Computed values

We ran DFT (r2SCAN) on Ba4 Ir3 O10 (No. 64) (remark: the magnetic order is undecided) and found that its largest atomic moment is 0.21 μB, its magnetisation is 0.05 T, its size of the spin polarisation at Fermi level is 97 % and its lead of parallel spins over the best other order is 0.0 meV per magnetic atom.
When Fe6 Ga1 (No. 12) is calculated with DFT (r2SCAN), the largest atomic moment is 2.71 μB, the magnetisation is 2.13 T, the size of the spin polarisation at Fermi level is 32 % and the lead of parallel spins over the best other order is 107.8 meV per magnetic atom.